crystal  space group  system  method  remark  result
α-quartz silica  -  interstitial O (O_{i}), net spin 1 μB at charge +1 and 0 μB at charge 0, in a metastable form at charge +1  HSE  such energies were too low in their lab check  vertical optical emission energy, conduction band to defect, charge +1 before capture 4.77 eV; Franck-Condon photoionization energy for hole release from charge +1 3.06 eV
indium gallium zinc oxide (ZnInGaO4)  R3m  Sn atom occupying a Zn lattice site (SnZn), ordered model, charge +2, no free-carrier scattering, 1e20 defects/cm³, averaged over directions  PBEsol (partly with r2SCAN force constants) + T-matrix and Boltzmann transport  the same calculation in r2SCAN missed its lab check on dopants that give free carriers; the defect's scattering is probably a little low; the real, disordered material conducts heat much less well  lattice thermal conductivity at 300 K with a boundary scattering length of 20 nm 4.91 W m⁻¹ K⁻¹; lattice thermal conductivity at 300 K with a boundary scattering length of 100 nm 8.42 W m⁻¹ K⁻¹; lattice thermal conductivity at 300 K with a boundary scattering length of 1000 nm 14.2 W m⁻¹ K⁻¹
gas-phase reaction IrCp(cod) → IrCp + cod  -  cod: 1,5-cyclooctadiene  a collision-limit estimate on CCSD(T)//PBE0-D3(BJ)  not checked against measurements  common logarithm of an upper bound on the high-pressure-limit rate constant in s⁻¹ at 200 °C -35.3; common logarithm of an upper bound on the high-pressure-limit rate constant in s⁻¹ at 300 °C -25.5; common logarithm of an upper bound on the high-pressure-limit rate constant in s⁻¹ at 400 °C -18.7
bare Cu(111)  -  reaction HfCp(NMe2)3 → C11H22HfN3* + H* (by C-H scission; HfCp(NMe2)3 = (cyclopentadienyl)tris(dimethylamido)hafnium) at a full inhibitor layer of ethanol (bound by EtOH → C2H5O* + ½ H2; 4.7 per nm²), less one molecule per cell,, 1.48 nm² cell  r2SCAN+rVV10  not checked against measurements; the inhibitors move aside, over an unknown barrier  transition-state level, with the zero of energy at the separated reactants 0.39 eV; Ea from the adsorbed state 1.27 eV; ΔETS = ETS(with inhibitor) − ETS(without inhibitor), best site on each surface 1.03 eV; ΔE, separated reactants → adsorbed products 0.06 eV